Computed values

Crystal  Symmetry  Functional  Calculated band gap Eg [eV]
AuPtCa2P2  Amm2, No. 38  HSEsol  0.00